Computed values

Q: What does DFT-LDA give for a (110) film of intermetallic ZrCu₂In (about 9 Å thick, with Au for the outermost Cu)?
A: The DOS within ~0.2 eV of EF is 0.591 states/eV per atom.

Task: estimate the HSE06 hybrid DFT result for the (101̄0) surface of intermetallic W₂Co₃Ni₃ (space group #155) (5.8 Å film).
Answer: total magnetic moment per atom 0.8 μ_B/atom

Q: What does r²SCAN+rVV10 give for Ga8Al4As2BiSb9 (space group Pm) (close pair) (remark: doubtful: it includes the strain energy of another functional's geometry)?
A: The E_int of the pair (< 0 for attraction) is -0.005 eV.

Q: What does HSE06 hybrid DFT give for ordered GaP₀.₂As₀.₈ (space group #119)?
A: The computed minimum direct energy gap is 1.530 eV.
Measurements on GaP0.2As0.8 (alloy, F-43m) find a band gap of 1.65 eV (300 K, direct, electroreflectance).

Q: What does TM give for magnesium lanthanum germanide (Mg₆La₂Ge₃) (space group #189)?
A: The DOS within ~0.4 eV of EF is 0.231 states/eV per atom.

Q: What does DFT (PBEsol) give for a (110) film of TiTaMn (about 11 Å thick, with Fe for the outermost Mn)?
A: The DOS within ~0.2 eV of EF is 0.863 states/eV per atom.

Q: What does HSEsol give for V₃Ag₂SbS₆ (space group #157)?
A: The DOS within ~0.4 eV of EF is 0.398 states/eV per atom.

Q: What does DFT (PBEsol) give for the (110) surface of Sc5Ir4In (space group P4/mmm) (6.6 Å film)?
A: The E_vac − EF is 4.0 eV.

Task: estimate the DFT (PBEsol) result for cobalt-site aluminum (Al_Co) (8-fold site) in cobalt silicide (Co₅Si₃) (space group #193) (1 in 20).
Answer: DOS within ~0.4 eV of EF 0.861 states/eV per atom, spin polarization near the Fermi level -21.93 %, total spin magnetic moment of the cell 6.052 Bohr magnetons and largest atomic spin magnetic moment 0.556 Bohr magnetons

Q: What does r2SCAN meta-GGA give for a neutral vacancy on the magnesium sublattice (V_Mg) in intermetallic Mg₃PtPd₂Zn₃ (space group #189) (27-atom cell, from the pure elements) (remark: doubtful)?
A: The formation energy is 1.3 eV.

Task: estimate the HSE06 hybrid DFT result for gold-site magnesium (Mg_Au) in lanthanum gold oxide (LaAuO₃) (space group #11) (1 in 6).
Answer: computed largest gap near EF 2.840 eV, computed occupied-unoccupied gap 0.059 eV, total spin magnetic moment of the cell 1 Bohr magnetons and largest atomic spin magnetic moment 0.268 Bohr magnetons

Task: estimate the DFT (PBEsol) result for ordered Ba₀.₇₅Ca₀.₂₅S (space group #65) (remark: doubtful).
Answer: average electron effective mass 0.43 m_e